Calculated properties

Formula & Space group & Theory & Result & experiment \\
\hline
Sb1 Se1 Ta4 & #65 & DFT-r2SCAN & crystal density 11.37 g/cm^3; atomisation energy per atom 6.47 eV/atom; electronic density of states at the Fermi level N(EF) 0.352 per eV per atom & - \\
calcium fluorosilicate (CaSiF6) & #132 & DFT-r2SCAN & crystal density 3.35 g/cm^3; energy relative to competing phases 29 meV per atom; atomisation energy per atom 5.24 eV/atom & CaSiF6 (phase not stated): density 2.662 g/cm³ (290.7 K) \\
Hf3ZrAsN4Te & P-3m1 & DFT-r2SCAN & crystal density 9.29 g/cm^3; atomisation energy per atom 6.50 eV/atom; electronic density of states at the Fermi level N(EF) 0.157 per eV per atom & - \\
O7 Si2 Tl2 & #12 & DFT-r2SCAN & crystal density 6.80 g/cm^3; energy relative to competing phases 17 meV per atom; atomisation energy per atom 5.02 eV/atom & - \\
Al8 C6 Zr9 & #147 & DFT-r2SCAN & crystal density 5.07 g/cm^3; atomisation energy per atom 6.09 eV/atom; electronic density of states at the Fermi level N(EF) 0.294 per eV per atom & - \\
In1 Ta1 & #129 & DFT-r2SCAN & crystal density 12.01 g/cm^3; atomisation energy per atom 4.95 eV/atom; electronic density of states at the Fermi level N(EF) 0.687 per eV per atom & - \\
Hf2 Ta1 Te2 & #139 & r²SCAN+rVV10 & crystal density 11.07 g/cm^3; atomisation energy per atom 5.99 eV/atom; electronic density of states at the Fermi level N(EF) 0.385 per eV per atom & - \\
Si7B5C7 & Cm & DFT-r2SCAN & crystal density 2.91 g/cm^3; energy relative to competing phases 77 meV per atom; atomisation energy per atom 6.31 eV/atom & - \\
Sc3TaN4 & Cmmm & DFT-r2SCAN & crystal density 7.01 g/cm^3; energy relative to competing phases 35 meV per atom; atomisation energy per atom 6.90 eV/atom; electronic density of states at the Fermi level N(EF) 0.21 per eV per atom & - \\
SrPd3S4 & Pm-3n & DFT-r2SCAN & crystal density 5.79 g/cm^3; energy relative to competing phases 44 meV per atom; atomisation energy per atom 4.16 eV/atom; electronic density of states at the Fermi level N(EF) 0.06 per eV per atom & - \\
Al1 Ga1 Ni3 Zn1 & #99 & DFT-r2SCAN & crystal density 7.97 g/cm^3; energy relative to competing phases 13 meV per atom; atomisation energy per atom 4.08 eV/atom; electronic density of states at the Fermi level N(EF) 0.46 per eV per atom & - \\
Na2La2Mn2AlO10 & I4mm & DFT-r2SCAN & crystal density 5.45 g/cm^3; energy relative to competing phases 98 meV per atom; atomisation energy per atom 5.46 eV/atom; electronic density of states at the Fermi level N(EF) 0.38 per eV per atom & - \\
chalcopyrite zinc silicon arsenide & - & DFT-r2SCAN & crystal density 4.71 g/cm^3; energy relative to competing phases -106 meV per atom; atomisation energy per atom 3.25 eV/atom & density 4.7 g/cm³ (chalcopyrite) \\
Hf2 Mo3 N6 & #193 & DFT-r2SCAN & crystal density 9.88 g/cm^3; energy relative to competing phases 67 meV per atom; atomisation energy per atom 6.36 eV/atom; electronic density of states at the Fermi level N(EF) 0.43 per eV per atom & - \\
cubic perovskite CsCdBr3 & Pm-3m & r²SCAN+rVV10 & crystal density 4.86 g/cm^3; energy relative to competing phases 18 meV per atom; atomisation energy per atom 2.79 eV/atom & CsCdBr3 (hexagonal, P63/mmc): density 4.77 g/cm³ \\
La2TiN3 & Immm & DFT-r2SCAN & crystal density 6.43 g/cm^3; energy relative to competing phases 115 meV per atom; atomisation energy per atom 6.04 eV/atom & - \\
Al1 Cu1 & #51 & DFT-r2SCAN & crystal density 5.79 g/cm^3; atomisation energy per atom 3.93 eV/atom; electronic density of states at the Fermi level N(EF) 0.215 per eV per atom & Al1 Cu1 (η, C2/m): density 5.31 g/cm³ \\
pentatungsten trisilicide (W5Si3) & #129 & DFT (LDA) & crystal density 14.76 g/cm^3; energy relative to competing phases 5 meV per atom; electronic density of states at the Fermi level N(EF) 0.27 per eV per atom & W5Si3 (tetragonal, I4/mcm): density 14.86 g/cm³ \\
Pd2Te7 & R-3 & r²SCAN+rVV10 & crystal density 7.72 g/cm^3; energy relative to competing phases 36 meV per atom; atomisation energy per atom 3.13 eV/atom; electronic density of states at the Fermi level N(EF) 0.50 per eV per atom & - \\
lead bromofluoride (PbBrF) & #129 & r²SCAN+rVV10 & crystal density 7.74 g/cm^3; energy relative to competing phases -44 meV per atom; atomisation energy per atom 3.71 eV/atom & - \\
LaHf2NbN4 & R-3m & DFT-PBEsol & crystal density 10.82 g/cm^3; energy relative to competing phases 53 meV per atom; electronic density of states at the Fermi level N(EF) 0.35 per eV per atom & - \\
tantalum monosulfide (TaS) & #187 & DFT-PBEsol & crystal density 11.79 g/cm^3; energy relative to competing phases 140 meV per atom; electronic density of states at the Fermi level N(EF) 0.59 per eV per atom & TaS (phase not stated): density 9.2 g/cm³ \\
Cu1 La1 Ni4 O24 Sr6 Te4 & #2 & r²SCAN+U & crystal density 6.14 g/cm^3; energy relative to competing phases 41 meV per atom & - \\
N3 Ru1 Zr5 & #123 & DFT-r2SCAN & crystal density 7.65 g/cm^3; energy relative to competing phases 41 meV per atom; atomisation energy per atom 6.90 eV/atom; electronic density of states at the Fermi level N(EF) 0.42 per eV per atom & - \\
Au3 Ba2 Zn1 & #191 & DFT-r2SCAN & crystal density 9.15 g/cm^3; energy relative to competing phases -1 meV per atom; atomisation energy per atom 3.35 eV/atom; electronic density of states at the Fermi level N(EF) 0.62 per eV per atom & - \\
Mg5RhPd5Bi & Pmmm & DFT-r2SCAN & crystal density 8.13 g/cm^3; atomisation energy per atom 3.65 eV/atom; electronic density of states at the Fermi level N(EF) 0.341 per eV per atom & - \\
Al1 Ir1 & #198 & DFT-r2SCAN & crystal density 13.02 g/cm^3; energy relative to competing phases 173 meV per atom; atomisation energy per atom 6.22 eV/atom & Al1 Ir1 (Pm-3m): density 13.709 g/cm³ (X-ray) \\
In1 Ni1 Te4 & #10 & r²SCAN+rVV10 & crystal density 7.29 g/cm^3; energy relative to competing phases 98 meV per atom; atomisation energy per atom 3.13 eV/atom; electronic density of states at the Fermi level N(EF) 0.42 per eV per atom & - \\
Er1 K1 Te2 & #166 & r²SCAN+rVV10 & crystal density 5.60 g/cm^3; energy relative to competing phases -156 meV per atom & - \\
Ga1 In2 Li1 Sb2 Te2 & #115 & r²SCAN+rVV10 & crystal density 5.22 g/cm^3; energy relative to competing phases 14 meV per atom; atomisation energy per atom 3.03 eV/atom & - \\
LiYTe2 & R-3m & DFT-r2SCAN & crystal density 5.03 g/cm^3; energy relative to competing phases -28 meV per atom; atomisation energy per atom 4.10 eV/atom & - \\
Cd2 Hf3 N2 & #194 & DFT-r2SCAN & crystal density 11.81 g/cm^3; atomisation energy per atom 5.46 eV/atom; electronic density of states at the Fermi level N(EF) 0.54 per eV per atom & - \\